Simulation summary

Experimentally, unstrained FeSi (B20, P213) has a = 4.49 Å (powder, mechanically alloyed, formed alongside B2 Fe(Al,Si)). Experimentally, unstrained FeSi (ε (cubic), P213) has a density of 6.2 g/cm³ (300 K). With GGA-PBE, we obtain for naquite (iron monosilicide) ((111) biaxial strain, ε = +0.5%) a cell length a of 4.459 Å, a ρ of 6.290 g/cm^3, an average distance from each atom to its closest neighbor of 2.281 Å, a shortest Si–neighbor distance in the first coordination shell of 2.273 Å, a distance from silicon to the furthest atom in its first coordination sphere of 2.774 Å and a strain along the (111) plane normal of -0.270 %.
With MACE-MPA-0 (machine-learned potential), we obtain for AlGa₂BN₄ (Cm) (remark: without LO-TO splitting) a maximum zone-center phonon frequency (no LO-TO splitting) of 774 cm^-1.
Calculations on GeSn5 (P3m1) with RPBE yield a DOS near EF (about ±0.2 eV) of 0.098 states/eV per atom.
With GGA-PBE, we obtain for InScY₂N₄ (R3̄m) ((101̄0) biaxial strain, ε = +3%) a strain along the (101̄0) plane normal of -1.672 %.
With GGA-PBE, we obtain for LaY2LuO6 (Cm) (+0.75% biaxial strain in the (100) plane) a distance from oxygen to the furthest atom in its first coordination sphere of 2.556 Å and a strain along the (100) plane normal of -0.811 %.
With GGA-PBE, we obtain for TaNb2C3 (P-6m2) (remark: without LO-TO splitting) a maximum zone-center phonon frequency (no LO-TO splitting) of 628 cm^-1.
Calculations on Si₅C₃Ge₂ (R3m) ((0001) biaxial strain, ε = +3%) with GGA-PBE yield a mean atomic volume of 14.4 A^3/atom.
With GGA-PBE, we obtain for lanthanum tantalate (LaTaO₄) (C2/c) a bulk modulus B of 118 GPa.
Calculations on Al₃GaIn₂N₆ (Cm) (shear strain of +1.5% between the [100] and [010] directions) with GGA-PBEsol yield an average distance from each atom to its closest neighbor of 1.939 Å, a shortest Ga–neighbor distance in the first coordination shell of 1.937 Å and a distance from gallium to the furthest atom in its first coordination sphere of 2.019 Å.
With GGA-PBE, we obtain for Ga₂InN₃ (Cm) a calculated lowest direct band-gap energy E_dir of 0.707 eV.
Calculations on SnSi₅C₆ (P3m1) ((101̄0) biaxial strain, ε = -1.2%) with GGA-PBEsol yield a mean atomic volume of 11.0 A^3/atom.
With GGA-PBEsol, we obtain for TaZrC2 (R-3m) (on the lattice of TaNbC2) a calculated band-gap energy of 0.00 eV.
With GGA-PBEsol, we obtain for AlInN₂ (P3m1) (+3% [0001] uniaxial strain, lateral dimensions fixed) an E_strain of 10.62 meV atom⁻¹ and a uniaxial stress σ (positive in tension) of 9.059 GPa.
Calculations on GaIn₃P₄ (P4̄3m) (lattice parameters set to In₃GaAs₄ values) with GGA-PBEsol yield an average distance from each atom to its closest neighbor of 2.539 Å and an average nearest-neighbor distance at the 4-coordinate P site of 2.593 Å.
Calculations on Si₂GeSn (R3m) (uniaxial strain ε = +1.6% along [11̄00]) with PET-MAD-S 1.6 (machine-learned potential) yield an E_strain of 1.690 meV atom⁻¹ and a uniaxial stress σ (positive in tension) of 1.424 GPa.
With rev-vdW-DF2, we obtain for SnPbS₂ (P1̄) a formation energy of -0.62 eV per atom.